Calculated properties

formula & symmetry & case & functional & result & measured \\
\hline
Ti₂NbCo₂Al₃ & Pmm2, #25 & - & DFT (PBE) & a-axis length 4.029 Å; b-axis lattice constant 4.041 Å; c 7.195 Å; theoretical density 5.492 g cm⁻³; average nearest-neighbor distance 2.590 Å; min. Nb–1NN distance 2.602 Å & - \\
ordered NiSi₀.₂₅Ge₀.₇₅ & Pm, #6 & +1% uniaxial strain along [010] & DFT (PBEsol) & a-axis length 5.222 Å; b-axis lattice constant 3.468 Å; c 5.660 Å; theoretical density 7.788 g cm⁻³; average nearest-neighbor distance 2.309 Å; min. Si–1NN distance 2.259 Å & - \\
alpha-LiMgP & - & - & DFT (PBEsol) & a-axis length 5.968 Å; theoretical density 1.944 g cm⁻³; average nearest-neighbor distance 2.584 Å; min. P–1NN distance 2.584 Å; largest P–ligand distance in the first coordination shell 2.584 Å & a = 6.02 Å (antifluorite type) \\
ordered Sn₀.₂₅Ge₀.₂₅Si₀.₅O₂ & P2/m, #10 & - & DFT (PBE) & a-axis length 4.435 Å; b-axis lattice constant 2.889 Å; c 8.924 Å; theoretical density 5.454 g cm⁻³; average nearest-neighbor distance 1.839 Å; cell angle beta (conventional cell) 90.96 degrees & - \\
GaTe & - & sheet & DFT (PBEsol) & a-axis length 4.052 Å; average nearest-neighbor distance 2.551 Å; thickness d from the bottommost to the topmost atom 4.988 Å; min. Te–1NN distance 2.664 Å; largest Te–ligand distance in the first coordination shell 2.664 Å & - \\
BaS₃ & P4̄2₁m, #113 & - & DFT (PBEsol) & a-axis length 6.825 Å; c 4.124 Å; theoretical density 4.037 g cm⁻³; average nearest-neighbor distance 2.358 Å & a = 6.871, c = 4.168 Å (single crystal, X-ray diffraction), density = 3.94 g/cm³ \\
WTiSi2 & Pmc21 & -1% uniaxial strain along [001] & DFT (PBEsol) & a-axis length 3.946 Å; b-axis lattice constant 4.822 Å; c 5.932 Å; theoretical density 8.470 g cm⁻³; average nearest-neighbor distance 2.490 Å; min. W–1NN distance 2.506 Å & - \\
CdHgBr4 & - & sheet, +3.2% uniaxial strain in its plane, at right angles to a shortest lattice vector & DFT (PBE) & a-axis length 4.042 Å; b-axis lattice constant 7.340 Å; average nearest-neighbor distance 2.816 Å; thickness d from the bottommost to the topmost atom 3.138 Å; min. Br–1NN distance 2.802 Å; largest Br–ligand distance in the first coordination shell 2.975 Å & - \\